Calculated properties

[GFN1-xTB (tight binding)] ordered Si0.5Ge0.5 (space group Cm), ε_[100] = -1.5%, uniaxial: V/N = 24.6 Å3/atom
[PBE] IrRh2Co9 (space group P-62m), +2.25% biaxial strain in the (0001) plane: lattice parameter along the a axis = 4.603 Å, c-axis lattice parameter = 8.078 Å, mass density = 10.40 g/cm3, mean distance to the closest neighbouring atom = 2.501 Å, d_min(Rh–first shell) = 2.608 Å, longest Rh bond length in the first coordination shell = 2.658 Å
[PET-MAD-S 1.6+D3(BJ) (machine-learned potential)] Al2NP (space group P-6m2) (remark: doubtful: the cell is unstable against strain in DFT): C11 = 169.8 GPa, C12 = 239.7 GPa, C13 = 26.65 GPa, C33 = 35.19 GPa, C44 = 1.70 GPa
[LDA (VWN)] In2O2ClBr (space group Pmm2): average electron effective mass = 0.27 m0
[PBE] MoTiV2O8 (molybdenum titanium vanadium oxide) (space group Cm): total magnetic moment per atom = 0.31 μ_B/atom
[r²SCAN] In2Te3, sheet: average in-plane Young's modulus Y2D = 57.51 N/m
[r²SCAN] VTaGe4 (vanadium tantalum germanide) (space group Pmc21), ε_[001] = +1%, uniaxial: lattice parameter along the a axis = 3.436 Å, cell parameter along the b axis = 8.720 Å, c-axis lattice parameter = 6.446 Å, mass density = 8.983 g/cm3, mean distance to the closest neighbouring atom = 2.593 Å, d_min(Ta–first shell) = 2.673 Å
[HSE06@PBE] ordered GaTe0.375Se0.375S0.25 (space group Pm), +2.25% shear deformation between [100] and [010]: calculated Eg = 1.13 eV
[r²SCAN] Ta3Mg intermetallic (space group Pm-3n): ΔHf = 0.34 eV/atom
[PBE] LiMg6GaO8 (lithium magnesium gallium oxide) (space group P4/mmm), ε_[110] = -1%, uniaxial (remark: without LO-TO splitting): highest-frequency Γ mode without LO–TO splitting = 637 cm^-1
[PET-OMat-S (machine-learned potential)] NbC (niobium carbide) (space group F-43m), uniaxial strain ∥ [111]: +1.5%, transverse dimensions constant: strain-induced change in total energy = 2.856 meV per atom, uniaxial stress σ (positive in tension) = 4.146 GPa
[PET-MAD-S 1.6 (machine-learned potential)] LaYP2 (space group P4/mmm) (remark: without LO-TO splitting): highest-frequency Γ mode without LO–TO splitting = 256 cm^-1